- amorphous Al2O3 on amorphous InGaZnO4, added Si atom (bonded to 4 O at 1.60 to 1.68 Å; 2.2 Å into the amorphous InGaZnO4 from the interface) at Si on Ga's site with added H (charge +2; 2.2 Å into the amorphous InGaZnO4 from the interface) in a stack: PBEsol ΔSCF on HSE06 geometries (remark: atoms' shifts narrowly missed their lab check; one small model of the interface; includes a wider rearrangement of the stack) ECL(Si 2p) − E_VBM(a-InGaZnO4) on a binding-energy scale calibrated to one measured line 100.66 eV
- monoclinic ZrO2(001)/amorphous SiO2 stack, mean line of the regular Si atoms inside the amorphous SiO2 in a stack: r2SCAN ΔSCF on HSE06 geometries (remark: one small model of the interface) core-level Si 2p binding energy (from the valence band maximum of monoclinic ZrO2, calibrated to one measured line) 100.93 eV